Calculated properties

According to MS-PBEl, Ga3SbNAs3 (space group Pmm2, no. 25) (on the lattice of Ga3AlNAs3) has a D(E) averaged from about 0.2 eV below to about 0.2 eV above E_F of 0.413 states/eV per atom. According to r2SCAN, MgCd4S2Se3 (space group R3m, no. 160) (-4.5% uniaxial strain along [0001], other dimensions held) has a lowest zone-center optical phonon frequency (negative if imaginary) of 23.19 1/cm, a one-third of the trace of the high-frequency dielectric tensor of 5.655 and an isotropically averaged refractive index n(λ → ∞) of 2.378. At the PET-OMat-S (machine-learned potential) level, NaRhTe2 (sodium rhodium telluride) (space group P-3m1, no. 164) shows a bulk modulus B_0 of 47 GPa. At the PBEsol+D3 level, BaSrTe2 (barium strontium telluride) (space group R-3m, no. 166) (+3% uniaxial strain along [11-20], other dimensions held) (remark: without LO-TO splitting) shows a highest optical phonon frequency at Γ of 135 1/cm. At the HSE06 level, intermetallic Ti8Mg3Cd (space group C2/m, no. 12) (remark: doubtful: the average over energy may be far from the value at the Fermi level itself, and can even change the other way) shows a D(E) averaged from about 0.4 eV below to about 0.4 eV above E_F of 0.441 states/eV per atom. According to r2SCAN, Cs2PbCl4Br2 (space group I4/mmm) has a lowest zone-center optical phonon frequency (negative if imaginary) of 32.85 1/cm. At the r2SCAN level, CuInSnTe3Se (space group P1, no. 1) shows an average volume per atom of 31.7 Å3/atom. According to HSE06, AlIr2Sn2 (space group P-3m1) has a D(E) averaged from about 0.2 eV below to about 0.2 eV above E_F of 0.226 states/eV per atom, a G_Hill of 55.83 GPa, a Young's modulus (Voigt–Reuss–Hill average) of 150.8 GPa, an elastic tensor component C11 of 220.4 GPa, an elastic tensor component C12 of 132.4 GPa and an elastic tensor component C13 of 138.2 GPa. At the r2SCAN level, intermetallic NiCu2Zn3 (space group P4/mmm, no. 123) shows an average volume per atom of 12.2 Å3/atom. According to r2SCAN, chalcopyrite CuGaSe2 (space group I-42d, no. 122) (+1.6% uniaxial strain along [100], other dimensions held) has a ΔE vs. the undeformed cell of 1.646 meV per atom and a tension-positive uniaxial stress of 1.501 GPa. At the r2SCAN level, K4Ba4As3P (space group P-43m, no. 215) shows a one-third of the trace of the high-frequency dielectric tensor of 5.527, an isotropically averaged refractive index n(λ → ∞) of 2.351 and a double refraction (n_e − n_o) of 0.000. According to r2SCAN+SOC, HfTa2Ti3N6 (space group P-6m2) has a D(E) averaged from about 0.4 eV below to about 0.4 eV above E_F of 0.378 states/eV per atom. According to PBEsol, VIr2Zn (space group P4/mmm) (-1% biaxial strain in the (001) plane) has a calculated band gap of 0.00 eV. At the DD-RSH-CAM level, CaV2O6 (calcium vanadium oxide) (space group C2/m, no. 12) shows a calculated band gap of 6.34 eV. According to MACE-MPA-0 (machine-learned potential), Mg3PtPd2 (space group P4/mmm) (remark: doubtful: it relaxed to a cell whose proportions differ from the given one's by over 8%) has a bulk modulus B_0 of 96 GPa. According to PET-OMat-S (machine-learned potential), CsMg2Cd2As3 (cesium magnesium cadmium arsenide) (space group P4mm, no. 99) has a bulk modulus B_0 of 26 GPa.